Relaxed structures from a DFT study of a Si vacancy near the interface of SiO2 on 4H-SiC(11-20)

They can include metastable forms and reference structures, such as a clean host or a free molecule. Learned potentials proposed many of the starting structures, and made any amorphous part.

A periodic cell (C80H4O57Si105, charge +2), relaxed in r2SCAN:
246
Lattice="10.6618 0 0 0 10.0772 0 0.455 0.5969 26.1351" pbc="T T T"
C 8.12 2.135 0.521
Si 2.82 0.18 0.614
C 2.842 2.1 0.59
C 6.435 9.543 0.613
Si 8.136 0.235 0.703
Si 4.587 5.211 0.706
C 4.567 7.101 0.657
C 10.066 7.244 0.737
Si 6.357 7.648 0.653
Si 1.038 2.656 0.759
Si 6.35 2.747 0.765
C 0.95 4.553 0.772
C 6.352 4.619 0.809
Si 9.938 5.377 0.767
C 1.102 9.536 0.753
Si 1.19 7.693 0.879
Si 9.042 2.754 2.118
Si 0.142 0.196 2.215
Si 5.465 0.174 2.157
Si 3.717 2.693 2.18
C 3.702 4.575 2.237
C 7.285 7.133 2.222
Si 3.735 7.736 2.24
Si 9.062 7.796 2.221
C 3.692 9.64 2.199
C 9.03 9.682 2.228
C 0.14 2.08 2.263
C 5.481 2.062 2.269
C 9.045 4.644 2.26
Si 1.929 5.187 2.273
Si 7.267 5.249 2.29
C 1.999 7.057 2.37
Si 2.82 0.189 3.742
Si 8.147 0.219 3.748
C 8.158 2.112 3.72
C 6.375 9.643 3.735
C 2.819 2.082 3.752
Si 1.038 2.704 3.784
Si 6.378 2.709 3.778
C 1.036 4.585 3.815
C 6.368 4.597 3.809
Si 4.595 5.224 3.767
Si 9.932 5.24 3.786
C 4.628 7.123 3.777
C 9.932 7.139 3.782
Si 1.053 7.743 3.813
Si 6.394 7.758 3.755
C 1.047 9.632 3.766
Si 0.159 0.189 5.301
Si 5.48 0.184 5.287
C 0.166 2.081 5.335
C 5.482 2.079 5.343
Si 3.704 2.707 5.295
Si 9.055 2.721 5.265
C 3.706 4.595 5.317
C 9.04 4.607 5.325
Si 1.932 5.226 5.325
Si 7.267 5.244 5.308
C 7.27 7.137 5.316
Si 3.714 7.745 5.299
Si 9.044 7.761 5.305
C 3.706 9.634 5.303
C 9.036 9.65 5.301
C 1.937 7.121 5.351
Si 2.824 0.183 6.843
Si 8.15 0.192 6.824
C 8.158 2.089 6.82
Si 6.41 2.736 6.819
Si 4.592 5.23 6.837
Si 9.939 5.24 6.839
C 4.601 7.12 6.846
Si 6.369 7.752 6.84
C 2.853 2.079 6.878
Si 1.051 2.707 6.867
C 1.045 4.594 6.873
C 6.374 4.604 6.851
C 9.929 7.135 6.859
Si 1.049 7.75 6.864
C 1.039 9.639 6.861
C 6.369 9.651 6.858
Si 9.033 2.731 8.331
Si 7.282 5.219 8.348
Si 5.508 0.213 8.41
C 10.794 2.073 8.424
Si 3.741 2.725 8.414
C 3.7 4.588 8.385
C 9.045 4.6 8.379
Si 1.928 5.225 8.398
C 1.94 7.122 8.407
C 7.252 7.114 8.401
Si 3.723 7.729 8.38
Si 9.037 7.747 8.389
C 3.723 9.644 8.398
C 9.005 9.648 8.392
Si 10.796 10.253 8.392
C 5.625 2.181 8.561
C 6.575 2.85 9.537
C 2.835 2.047 9.936
C 7.902 2.175 9.864
C 6.394 4.336 9.875
C 1.042 4.577 9.943
Si 4.607 5.132 9.908
Si 9.93 5.219 9.916
C 4.613 7.05 9.916
C 9.928 7.11 9.922
Si 1.042 7.729 9.935
Si 6.359 7.714 9.932
C 1.014 9.623 9.939
Si 2.793 10.232 9.922
Si 8.074 10.285 9.901
Si 1.016 2.696 9.962
C 6.321 9.645 9.966
Si 8.933 2.716 11.429
C 9.038 4.578 11.446
Si 7.258 5.128 11.437
C 7.258 7.051 11.435
Si 3.706 7.668 11.445
Si 9.034 7.724 11.449
C 8.97 9.637 11.438
C 10.716 2.072 11.487
Si 3.627 2.645 11.508
C 3.729 4.511 11.472
Si 1.928 5.187 11.483
C 1.931 7.085 11.469
C 3.651 9.587 11.48
Si 5.4 10.181 11.511
Si 10.76 10.246 11.472
C 4.628 7.005 12.924
C 2.693 2 12.957
C 8.01 2.025 12.951
C 6.345 4.516 12.991
C 1.069 4.604 13.049
Si 4.576 5.132 13.033
Si 9.938 5.225 12.97
C 9.932 7.107 12.997
Si 1.057 7.722 13.025
Si 6.362 7.689 12.964
C 0.965 9.599 13.011
C 6.281 9.612 13.02
Si 2.726 10.196 13.028
Si 8.061 10.204 12.99
Si 0.961 2.712 13.064
Si 6.275 2.656 13.125
Si 8.922 2.718 14.429
Si 3.83 7.646 14.432
Si 3.504 2.572 14.502
C 9.014 4.59 14.46
Si 7.272 5.267 14.494
C 7.237 7.127 14.503
C 2.046 7.181 14.547
Si 8.997 7.678 14.533
C 3.687 9.488 14.511
C 8.953 9.536 14.47
Si 10.663 10.188 14.521
C 5.29 1.994 14.632
C 10.664 2.009 14.573
C 3.697 4.47 14.61
Si 1.964 5.306 14.622
Si 5.413 10.178 14.636
H 8.46 9.91 15.376
H 2.787 2.067 15.685
O 4.741 7.215 15.75
O 6.413 4.949 15.835
O 0.925 5.013 15.832
O 9.682 6.895 15.843
O 3.036 9.436 15.835
O 8.376 2.32 15.932
O 5.41 2.66 15.924
Si 9.983 5.284 15.927
O 0.535 9.442 15.864
O 6.18 9.416 15.862
O 10.918 2.411 15.972
Si 4.953 4.269 16.033
Si 6.278 7.768 16.011
Si 1.748 8.372 15.998
Si 9.602 2.771 16.945
O 9.53 4.393 17.206
O 6.949 7.417 17.436
O 1.612 7.557 17.363
O 4.341 4.628 17.455
O 9.609 2.023 18.33
Si 7.166 8.077 18.933
Si 4.542 4.295 19.03
Si 1.712 7.783 18.971
O 8.604 8.835 18.961
O 5.851 9.003 19.111
O 3.285 8.069 19.183
O 3.943 2.848 19.314
O 0.612 8.913 19.342
O 6.116 4.308 19.362
O 3.785 10.454 19.619
Si 4.411 9.012 19.845
Si 9.291 2.088 19.922
O 3.763 5.372 19.915
O 1.397 6.473 19.872
Si 9.818 9.185 20.004
O 7.746 2.434 20.169
O 7.199 7.055 20.171
Si 3.299 1.734 20.265
O 1.699 1.929 20.262
O 9.662 0.636 20.467
O 10.172 3.185 20.706
Si 6.867 3.686 20.663
Si 2.467 5.697 20.825
Si 0.99 2.947 21.3
O 1.767 4.362 21.381
O 7.742 4.843 21.351
O 9.715 8.373 21.386
O 4.597 8.613 21.396
Si 7.181 6.328 21.62
O 5.78 3.246 21.749
O 3.702 1.774 21.827
O 3.014 6.594 22.062
O 5.661 6.336 22.19
Si 4.415 7.352 22.393
Si 4.996 2.2 22.675
O 1.001 2.291 22.791
O 8.116 6.985 22.765
Si 8.993 8.341 22.824
O 5.909 0.92 22.982
O 8.003 9.574 23.139
Si 7.202 0.665 23.914
O 8.087 2.031 23.927
O 4.431 7.909 23.908
O 10.15 8.284 23.966
O 4.558 2.895 24.056
O 10.055 3.788 24.053
Si 0.868 3.135 24.16
O 2.237 4.02 24.338
O 7.599 4.57 24.435
Si 8.654 3.314 24.731
Si 3.654 3.68 25.116
Si 3.979 8.37 25.371
Si 10.323 8.996 25.394
O 6.489 10.487 25.383
O 4.33 5.11 25.53
Si 7.783 5.814 25.489
O 7.466 7.439 25.467
O 0.992 9.969 25.527
O 3.891 10.009 25.484
O 9.172 10.132 25.527
O 0.772 2.464 25.641
O 9.392 5.672 25.673
O 2.494 7.758 25.706
H 6.022 2.886 25.754
H 1.932 5.544 26.035

A periodic cell (C80H4O57Si105, charge +2), relaxed in r2SCAN:
246
Lattice="10.6618 0 0 0 10.0772 0 0.455 0.5969 26.1351" pbc="T T T"
C 8.103 2.118 0.535
Si 2.805 0.162 0.615
C 2.831 2.083 0.593
C 6.417 9.526 0.62
Si 8.118 0.218 0.712
Si 4.571 5.195 0.722
C 4.55 7.083 0.663
C 10.049 7.226 0.745
Si 6.339 7.63 0.66
Si 1.025 2.638 0.766
Si 6.333 2.728 0.786
C 0.933 4.535 0.786
C 6.336 4.6 0.832
Si 9.921 5.359 0.783
C 1.085 9.519 0.757
Si 1.173 7.675 0.883
Si 9.023 2.734 2.133
Si 0.125 0.178 2.219
Si 5.447 0.157 2.163
Si 3.7 2.674 2.189
C 7.268 7.114 2.231
Si 3.717 7.72 2.243
Si 9.045 7.778 2.228
C 3.674 9.623 2.201
C 9.013 9.664 2.236
C 5.464 2.045 2.292
C 0.123 2.062 2.271
C 3.685 4.558 2.252
C 9.027 4.625 2.279
Si 1.912 5.17 2.286
Si 7.25 5.23 2.313
C 1.981 7.039 2.376
Si 2.8 0.173 3.742
C 8.137 2.094 3.736
C 6.356 9.624 3.739
Si 8.128 0.2 3.755
C 2.799 2.066 3.759
Si 1.018 2.686 3.794
Si 6.355 2.686 3.811
C 1.017 4.567 3.828
C 6.347 4.576 3.842
Si 4.574 5.206 3.782
Si 9.913 5.22 3.802
C 4.61 7.105 3.781
C 9.914 7.12 3.791
Si 1.035 7.726 3.816
Si 6.376 7.739 3.76
C 1.028 9.615 3.769
Si 0.138 0.173 5.303
Si 5.458 0.173 5.285
C 0.14 2.064 5.342
Si 3.683 2.69 5.306
Si 9.028 2.697 5.285
C 3.686 4.579 5.332
C 9.021 4.584 5.347
Si 1.91 5.21 5.337
Si 7.252 5.215 5.342
C 7.254 7.109 5.322
Si 3.696 7.73 5.297
Si 9.027 7.74 5.311
C 3.687 9.618 5.3
C 9.016 9.629 5.306
C 5.462 2.067 5.382
C 1.921 7.104 5.354
Si 2.8 0.174 6.832
Si 8.132 0.174 6.828
C 8.129 2.066 6.832
Si 4.576 5.213 6.847
C 4.587 7.104 6.845
Si 6.352 7.737 6.83
C 6.351 9.628 6.841
C 2.82 2.07 6.876
Si 1.01 2.689 6.883
Si 6.377 2.678 6.912
C 1.025 4.576 6.893
C 6.344 4.569 6.921
Si 9.908 5.217 6.861
C 9.916 7.112 6.864
Si 1.034 7.735 6.864
C 1.02 9.626 6.86
C 10.73 2.072 8.431
Si 3.708 2.677 8.427
Si 8.937 2.684 8.384
C 3.731 4.567 8.407
C 8.99 4.574 8.423
Si 1.919 5.214 8.411
Si 7.266 5.27 8.367
C 1.929 7.107 8.403
C 7.253 7.12 8.381
Si 3.697 7.733 8.361
Si 9.039 7.74 8.388
C 3.69 9.626 8.381
C 9.005 9.632 8.386
Si 5.472 10.203 8.389
Si 10.785 10.255 8.391
C 5.578 2.09 8.608
C 2.755 2.057 9.895
C 7.854 2.099 9.923
C 6.331 2.247 9.922
Si 0.982 2.695 9.947
C 1.029 4.582 9.942
Si 9.92 5.218 9.921
Si 4.556 5.258 9.924
C 4.596 7.11 9.9
C 9.927 7.109 9.921
Si 1.04 7.736 9.931
Si 6.369 7.715 9.909
C 1.008 9.624 9.93
C 6.344 9.569 9.911
Si 2.779 10.244 9.911
Si 8.095 10.209 9.914
C 5.563 2.096 11.231
Si 3.694 2.673 11.363
C 3.737 4.555 11.44
C 8.998 4.576 11.421
C 7.28 7.122 11.434
Si 3.705 7.721 11.441
C 3.681 9.617 11.445
C 8.996 9.637 11.447
Si 5.451 10.209 11.421
C 10.717 2.087 11.482
Si 8.924 2.687 11.459
Si 1.932 5.218 11.466
Si 7.266 5.266 11.469
C 1.938 7.109 11.457
Si 9.062 7.746 11.455
Si 10.775 10.265 11.468
C 2.756 2.043 12.856
Si 6.352 2.682 12.944
C 4.647 7.042 12.899
C 8.084 2.048 13.001
Si 1.012 2.729 13.034
C 1.082 4.624 13.026
C 6.37 4.567 12.955
Si 4.594 5.166 13.006
Si 9.943 5.238 12.966
C 9.952 7.121 12.992
Si 6.374 7.75 12.957
Si 1.077 7.752 13.016
C 0.995 9.63 12.998
C 6.3 9.647 12.967
Si 2.761 10.24 12.985
Si 8.084 10.232 12.995
Si 3.559 2.602 14.404
Si 3.851 7.689 14.409
C 5.34 2.04 14.469
Si 8.982 2.737 14.45
C 9.036 4.616 14.464
Si 7.296 5.314 14.478
C 2.071 7.212 14.53
C 7.26 7.173 14.485
Si 9.021 7.711 14.53
C 3.709 9.531 14.474
C 8.988 9.566 14.466
Si 10.701 10.226 14.515
C 10.734 2.045 14.574
C 3.721 4.5 14.568
Si 1.99 5.335 14.598
Si 5.437 10.227 14.565
H 8.5 9.941 15.374
H 2.871 2.07 15.595
O 4.76 7.271 15.729
O 5.536 2.712 15.756
O 6.426 5.027 15.82
O 0.955 5.053 15.81
O 9.699 6.926 15.841
O 3.059 9.479 15.8
O 6.2 9.477 15.808
Si 10.013 5.317 15.922
O 0.56 9.469 15.858
O 8.467 2.333 15.961
O 0.35 2.441 15.974
Si 4.994 4.277 15.971
Si 6.295 7.829 15.983
Si 1.78 8.408 15.982
Si 9.7 2.796 16.953
O 9.596 4.42 17.208
O 4.364 4.564 17.404
O 6.956 7.486 17.415
O 1.651 7.596 17.35
O 9.714 2.053 18.342
Si 7.167 8.112 18.926
Si 4.544 4.268 18.988
Si 1.722 7.791 18.963
O 8.608 8.862 18.967
O 5.85 9.035 19.12
O 3.299 8.045 19.206
O 3.973 2.812 19.29
O 6.111 4.315 19.347
O 0.621 8.918 19.342
O 3.737 10.434 19.634
O 1.389 6.47 19.843
Si 9.32 2.106 19.916
O 3.735 5.337 19.857
Si 4.411 9.014 19.857
Si 9.829 9.201 20.006
O 7.767 2.453 20.111
O 7.194 7.069 20.149
Si 3.294 1.736 20.259
O 1.699 1.96 20.257
O 9.674 0.652 20.471
Si 6.877 3.686 20.634
O 10.169 3.201 20.737
Si 2.465 5.695 20.79
Si 0.993 2.964 21.311
O 7.745 4.849 21.322
O 1.766 4.378 21.391
O 9.72 8.388 21.389
O 4.614 8.624 21.409
Si 7.179 6.331 21.594
O 5.815 3.222 21.736
O 3.705 1.794 21.818
O 3.024 6.597 22.018
O 5.661 6.331 22.17
Si 4.418 7.347 22.383
Si 5.002 2.206 22.668
O 8.11 6.984 22.744
O 1.007 2.294 22.797
Si 8.986 8.339 22.82
O 5.891 0.913 22.994
O 7.99 9.566 23.144
Si 7.185 0.652 23.922
O 8.071 2.017 23.943
O 4.415 7.88 23.909
O 4.558 2.913 24.044
O 10.132 8.268 23.971
O 10.04 3.772 24.065
Si 0.857 3.126 24.169
O 2.224 4.014 24.355
O 7.581 4.554 24.452
Si 8.639 3.299 24.745
Si 3.646 3.669 25.119
Si 3.963 8.348 25.371
Si 10.305 8.978 25.4
O 6.472 10.466 25.39
O 4.316 5.098 25.545
Si 7.766 5.793 25.509
O 7.449 7.417 25.477
O 0.975 9.949 25.532
O 3.873 9.987 25.485
O 9.156 10.114 25.537
O 0.76 2.448 25.648
O 9.374 5.649 25.692
O 2.477 7.738 25.711
H 6.001 2.866 25.777
H 1.914 5.529 26.049

A periodic cell (C80H4O57Si105), relaxed in r2SCAN:
246
Lattice="10.6618 0 0 0 10.0772 0 0.455 0.5969 26.1351" pbc="T T T"
C 8.115 2.11 0.509
Si 2.815 0.151 0.616
C 2.835 2.073 0.58
C 6.429 9.515 0.604
Si 8.13 0.207 0.701
Si 4.582 5.184 0.714
C 4.562 7.073 0.656
C 10.06 7.217 0.732
Si 6.353 7.619 0.654
C 1.097 9.508 0.748
Si 1.032 2.629 0.761
Si 6.341 2.72 0.754
C 0.944 4.526 0.771
C 6.348 4.592 0.806
Si 9.932 5.348 0.775
Si 1.185 7.664 0.881
Si 9.034 2.724 2.123
Si 5.459 0.144 2.152
Si 0.137 0.166 2.216
C 5.474 2.032 2.241
Si 3.71 2.663 2.179
C 3.696 4.547 2.235
C 7.28 7.103 2.213
Si 3.729 7.707 2.247
Si 9.056 7.766 2.225
C 3.685 9.611 2.19
C 9.025 9.653 2.217
C 0.132 2.05 2.253
C 9.038 4.615 2.259
Si 1.922 5.157 2.282
Si 7.26 5.219 2.299
C 1.992 7.028 2.366
Si 2.812 0.162 3.744
Si 8.138 0.188 3.746
C 2.808 2.054 3.735
C 8.148 2.082 3.702
C 6.367 9.608 3.715
Si 1.027 2.675 3.786
Si 6.368 2.677 3.763
C 1.028 4.556 3.812
C 6.36 4.566 3.805
Si 4.588 5.193 3.779
Si 9.92 5.207 3.798
C 4.62 7.093 3.773
C 9.924 7.109 3.776
Si 1.045 7.714 3.818
Si 6.388 7.725 3.758
C 1.039 9.603 3.756
Si 0.144 0.161 5.301
Si 5.476 0.158 5.278
C 0.145 2.053 5.315
C 5.481 2.052 5.288
Si 3.703 2.677 5.29
Si 9.033 2.686 5.273
C 3.697 4.567 5.317
C 9.028 4.572 5.323
Si 1.921 5.198 5.336
Si 7.251 5.199 5.331
C 1.928 7.094 5.346
C 7.261 7.093 5.304
Si 3.707 7.718 5.308
Si 9.031 7.727 5.309
C 3.698 9.607 5.29
C 9.024 9.617 5.286
Si 2.809 0.165 6.837
Si 8.136 0.159 6.827
C 2.811 2.059 6.834
C 8.144 2.054 6.808
Si 6.376 2.683 6.841
C 4.586 7.093 6.846
C 9.917 7.099 6.85
Si 6.365 7.712 6.839
C 1.027 9.612 6.846
C 6.367 9.592 6.82
Si 1.029 2.686 6.855
C 1.028 4.571 6.87
C 6.359 4.568 6.865
Si 4.584 5.198 6.86
Si 9.912 5.205 6.858
Si 1.031 7.723 6.867
C 5.409 1.988 8.228
C 10.8 2.063 8.392
Si 3.703 2.693 8.403
Si 9.007 2.692 8.358
C 3.689 4.576 8.401
C 9.02 4.576 8.391
Si 1.91 5.205 8.409
Si 7.24 5.178 8.407
C 1.912 7.101 8.404
C 7.246 7.098 8.386
Si 3.689 7.722 8.379
Si 9.022 7.719 8.384
C 3.683 9.606 8.38
C 9.014 9.602 8.366
Si 5.474 10.236 8.362
Si 10.789 10.246 8.385
C 8.264 2.006 9.887
C 2.782 2.065 9.914
Si 4.562 5.199 9.95
Si 9.901 5.21 9.93
C 4.571 7.114 9.913
C 9.911 7.106 9.929
Si 1.022 7.736 9.936
Si 6.354 7.718 9.927
C 1.006 9.628 9.934
C 6.338 9.625 9.924
Si 2.788 10.247 9.92
Si 8.116 10.247 9.899
Si 1.001 2.694 9.95
C 1.016 4.582 9.951
C 6.339 4.762 9.976
Si 3.647 2.71 11.444
Si 3.688 7.726 11.441
C 10.748 2.092 11.513
Si 8.946 2.712 11.461
C 3.666 4.585 11.485
C 9.015 4.592 11.47
Si 1.905 5.226 11.492
Si 7.239 5.211 11.501
C 1.911 7.118 11.472
C 7.269 7.128 11.47
Si 9.04 7.744 11.47
C 3.669 9.617 11.462
C 8.993 9.628 11.459
Si 5.439 10.281 11.458
Si 10.765 10.269 11.475
C 5.334 2.05 11.669
C 2.7 2.053 12.935
C 4.633 7.054 12.916
C 8.059 2.061 13.007
Si 4.577 5.176 13.026
Si 9.928 5.245 12.988
C 9.938 7.127 13.02
Si 1.056 7.76 13.022
Si 6.369 7.756 12.974
C 0.984 9.636 13.018
C 6.293 9.647 13.002
Si 8.069 10.24 12.991
Si 2.752 10.251 12.995
Si 0.983 2.747 13.076
Si 6.311 2.718 13.06
C 1.057 4.639 13.067
C 6.358 4.594 13.059
Si 3.842 7.7 14.414
Si 3.531 2.617 14.462
Si 8.948 2.747 14.457
C 9.014 4.628 14.499
Si 7.265 5.322 14.529
C 2.058 7.227 14.545
C 7.244 7.179 14.525
Si 9.004 7.72 14.544
C 3.707 9.546 14.492
C 8.973 9.574 14.476
Si 10.681 10.233 14.522
C 5.321 2.066 14.63
C 10.692 2.051 14.601
C 3.702 4.518 14.615
Si 1.97 5.347 14.619
Si 5.439 10.241 14.596
H 8.479 9.955 15.378
H 2.823 2.115 15.656
O 0.941 5.075 15.849
O 4.74 7.283 15.753
O 3.042 9.504 15.816
O 5.457 2.713 15.925
O 6.412 5.024 15.892
Si 9.995 5.329 15.936
O 9.683 6.941 15.872
O 0.543 9.484 15.879
O 6.183 9.484 15.856
O 0.312 2.448 16.005
O 8.423 2.354 15.979
Si 4.961 4.309 16.021
Si 6.278 7.837 15.993
Si 1.768 8.428 15.973
Si 9.658 2.817 16.959
O 9.578 4.437 17.239
O 6.923 7.498 17.446
O 1.654 7.619 17.356
O 4.325 4.639 17.456
O 9.665 2.067 18.353
Si 7.161 8.135 18.931
Si 4.547 4.268 19.006
Si 1.739 7.789 18.957
O 8.613 8.872 18.976
O 3.326 8.007 19.217
O 5.859 9.079 19.162
O 4.031 2.779 19.274
O 6.117 4.326 19.36
O 0.643 8.919 19.366
O 3.664 10.407 19.628
O 1.401 6.468 19.84
Si 9.306 2.105 19.926
O 3.733 5.276 19.942
Si 4.403 9.018 19.861
Si 9.842 9.202 20.006
Si 3.298 1.739 20.241
O 1.714 2.029 20.237
O 7.753 2.44 20.162
O 7.19 7.091 20.157
O 9.691 0.655 20.475
Si 6.872 3.694 20.649
O 10.155 3.2 20.749
Si 2.45 5.701 20.82
Si 0.982 2.983 21.317
O 7.744 4.862 21.325
O 1.71 4.417 21.441
O 9.729 8.383 21.385
O 4.599 8.643 21.42
Si 7.175 6.344 21.593
O 3.721 1.777 21.797
O 5.8 3.251 21.751
O 3.012 6.619 22.035
O 5.655 6.344 22.163
Si 4.414 7.361 22.389
Si 5.004 2.201 22.663
O 8.111 6.991 22.741
O 1.02 2.281 22.787
Si 8.995 8.34 22.817
O 5.912 0.919 22.972
O 8.002 9.571 23.122
Si 7.202 0.656 23.911
O 8.089 2.02 23.916
O 4.43 7.885 23.913
O 4.544 2.887 24.038
O 10.055 3.766 24.042
O 10.143 8.267 23.962
Si 0.87 3.12 24.161
O 2.236 4.009 24.337
O 7.604 4.555 24.425
Si 8.656 3.296 24.736
Si 3.65 3.658 25.121
Si 3.976 8.344 25.38
Si 10.315 8.971 25.399
O 6.487 10.465 25.37
O 4.328 5.087 25.527
Si 7.779 5.788 25.496
O 7.459 7.412 25.458
O 0.983 9.945 25.519
O 3.885 9.983 25.477
O 9.163 10.107 25.515
O 0.77 2.441 25.633
H 6.028 2.879 25.724
O 9.389 5.645 25.673
O 2.487 7.734 25.7
H 1.927 5.52 26.037

A periodic cell (C80H4O57Si105, charge +1, net moment 1 μB), relaxed in r2SCAN:
246
Lattice="10.6618 0 0 0 10.0772 0 0.455 0.5969 26.1351" pbc="T T T"
C 8.122 2.135 0.52
Si 2.822 0.178 0.62
C 2.842 2.099 0.59
C 6.436 9.541 0.616
Si 8.137 0.234 0.708
Si 4.589 5.209 0.713
C 4.568 7.099 0.658
C 10.066 7.244 0.738
Si 6.359 7.646 0.658
Si 1.038 2.655 0.766
Si 6.349 2.746 0.767
C 0.952 4.552 0.774
C 6.354 4.618 0.81
Si 9.939 5.375 0.774
C 1.103 9.535 0.755
Si 1.191 7.691 0.884
Si 9.042 2.753 2.127
Si 0.144 0.194 2.221
Si 5.466 0.174 2.162
Si 3.718 2.691 2.186
C 3.704 4.574 2.239
C 7.286 7.132 2.222
Si 3.736 7.735 2.247
Si 9.063 7.795 2.227
C 3.693 9.639 2.199
C 9.032 9.681 2.228
C 0.141 2.078 2.264
C 5.483 2.062 2.263
C 9.046 4.644 2.262
Si 1.931 5.185 2.281
Si 7.268 5.247 2.298
C 2 7.055 2.371
Si 2.82 0.189 3.749
C 8.159 2.112 3.719
C 6.375 9.642 3.733
Si 8.148 0.219 3.755
C 2.819 2.081 3.751
Si 1.038 2.703 3.792
Si 6.376 2.707 3.782
C 1.037 4.584 3.816
C 6.37 4.597 3.809
Si 4.597 5.222 3.776
Si 9.931 5.238 3.794
C 4.629 7.122 3.778
C 9.932 7.139 3.783
Si 1.054 7.742 3.819
Si 6.396 7.758 3.762
C 1.047 9.631 3.767
Si 0.156 0.19 5.308
Si 5.482 0.191 5.292
C 0.165 2.081 5.335
C 5.488 2.083 5.329
Si 3.712 2.704 5.3
Si 9.05 2.72 5.279
C 3.708 4.593 5.319
C 9.042 4.607 5.325
Si 1.934 5.223 5.333
Si 7.265 5.239 5.321
C 7.27 7.136 5.316
Si 3.716 7.745 5.307
Si 9.043 7.76 5.312
C 3.707 9.633 5.302
C 9.034 9.65 5.303
C 1.938 7.119 5.351
Si 2.823 0.182 6.847
Si 8.145 0.2 6.833
C 8.157 2.092 6.821
Si 6.392 2.725 6.847
Si 4.599 5.224 6.847
Si 9.935 5.236 6.849
C 4.601 7.119 6.848
Si 6.371 7.758 6.847
C 2.855 2.076 6.873
Si 1.055 2.703 6.873
C 1.046 4.592 6.874
C 6.377 4.607 6.851
C 9.929 7.134 6.859
Si 1.047 7.747 6.869
C 1.038 9.636 6.861
C 6.364 9.654 6.858
Si 5.495 0.235 8.413
C 10.805 2.075 8.417
Si 3.756 2.71 8.416
Si 9.022 2.722 8.358
C 3.704 4.583 8.393
C 9.044 4.602 8.377
Si 1.933 5.217 8.403
Si 7.269 5.218 8.372
C 1.937 7.116 8.408
C 7.254 7.127 8.395
Si 3.72 7.728 8.383
Si 9.032 7.753 8.39
C 3.716 9.636 8.398
C 9.006 9.651 8.396
Si 10.795 10.258 8.393
C 5.608 2.174 8.512
C 6.565 2.854 9.561
Si 8.077 0.228 9.91
C 2.833 2.045 9.939
C 7.951 2.168 9.855
C 6.399 4.391 9.866
C 1.038 4.573 9.945
Si 4.625 5.134 9.916
Si 9.921 5.213 9.914
C 4.611 7.057 9.916
C 9.925 7.107 9.923
Si 1.037 7.725 9.934
Si 6.36 7.726 9.928
C 1.012 9.619 9.94
Si 2.79 10.23 9.922
Si 1.015 2.691 9.96
C 6.319 9.657 9.966
Si 8.924 2.701 11.417
C 9.027 4.572 11.446
Si 7.24 5.13 11.424
C 7.256 7.056 11.436
Si 3.705 7.669 11.441
Si 9.03 7.722 11.448
C 8.971 9.629 11.442
C 10.715 2.068 11.49
Si 3.632 2.638 11.506
C 3.724 4.506 11.474
Si 1.927 5.18 11.482
C 1.929 7.08 11.469
C 3.649 9.585 11.482
Si 5.397 10.199 11.512
Si 10.756 10.243 11.471
C 4.626 7.001 12.922
C 2.689 1.997 12.958
C 8.004 2.02 12.955
C 6.34 4.51 12.995
Si 4.573 5.127 13.028
Si 9.929 5.216 12.963
C 9.93 7.099 12.998
Si 1.053 7.716 13.02
Si 6.36 7.69 12.957
C 0.963 9.594 13.013
C 6.278 9.608 13.021
Si 2.724 10.194 13.024
Si 8.058 10.2 12.987
Si 6.262 2.644 13.105
Si 0.958 2.706 13.059
C 1.063 4.599 13.05
Si 8.912 2.712 14.424
Si 3.828 7.641 14.426
Si 3.501 2.568 14.498
C 9.009 4.584 14.461
Si 7.264 5.259 14.488
C 7.234 7.122 14.501
C 2.043 7.177 14.547
Si 8.994 7.672 14.527
C 3.686 9.483 14.508
C 8.95 9.53 14.47
Si 10.659 10.184 14.518
C 5.286 1.991 14.626
C 10.658 2.004 14.571
C 3.693 4.467 14.61
Si 1.959 5.3 14.616
Si 5.411 10.176 14.628
H 8.457 9.904 15.376
H 2.788 2.069 15.687
O 0.922 5.014 15.833
O 6.41 4.956 15.841
O 9.675 6.893 15.845
O 4.736 7.214 15.751
O 3.033 9.435 15.835
O 8.376 2.317 15.937
O 5.415 2.662 15.919
Si 9.978 5.281 15.918
O 0.531 9.44 15.866
O 6.175 9.415 15.862
O 10.918 2.407 15.972
Si 4.952 4.267 16.022
Si 6.275 7.766 16
Si 1.746 8.371 15.987
Si 9.604 2.772 16.938
O 9.532 4.394 17.207
O 6.94 7.424 17.436
O 1.615 7.562 17.362
O 4.342 4.622 17.452
O 9.613 2.03 18.331
Si 7.163 8.082 18.927
Si 4.545 4.289 19.021
Si 1.713 7.781 18.965
O 8.603 8.84 18.963
O 5.851 9.014 19.12
O 3.289 8.055 19.193
O 3.96 2.836 19.313
O 0.616 8.912 19.347
O 6.118 4.311 19.363
O 3.762 10.445 19.616
Si 4.408 9.011 19.846
Si 9.294 2.092 19.919
O 3.761 5.357 19.914
O 1.396 6.47 19.866
Si 9.82 9.188 20.003
O 7.748 2.438 20.173
O 7.197 7.06 20.167
Si 3.301 1.732 20.263
O 1.703 1.942 20.262
O 9.666 0.641 20.465
O 10.173 3.187 20.71
Si 6.867 3.689 20.663
Si 2.467 5.697 20.82
Si 0.99 2.953 21.305
O 7.742 4.849 21.349
O 1.762 4.37 21.387
O 9.718 8.379 21.387
O 4.595 8.621 21.4
Si 7.18 6.334 21.616
O 3.711 1.768 21.823
O 5.782 3.249 21.751
O 3.015 6.599 22.054
O 5.66 6.342 22.186
Si 4.413 7.357 22.395
Si 5 2.201 22.677
O 1.006 2.293 22.793
O 8.115 6.993 22.758
Si 8.995 8.347 22.826
O 5.915 0.924 22.983
O 8.005 9.58 23.136
Si 7.207 0.669 23.921
O 8.09 2.037 23.926
O 4.427 7.909 23.91
O 10.057 3.787 24.05
O 10.15 8.287 23.967
O 4.553 2.897 24.053
Si 0.871 3.138 24.164
O 2.241 4.022 24.336
O 7.606 4.574 24.434
Si 8.658 3.316 24.739
Si 3.655 3.679 25.123
Si 3.98 8.369 25.378
Si 10.323 8.996 25.401
O 6.492 10.488 25.384
O 4.333 5.11 25.531
Si 7.786 5.813 25.497
O 7.467 7.438 25.466
O 0.99 9.972 25.527
O 3.892 10.008 25.484
O 9.17 10.131 25.525
O 0.774 2.466 25.642
H 6.029 2.895 25.746
O 9.395 5.671 25.675
O 2.493 7.759 25.706
H 1.935 5.544 26.038
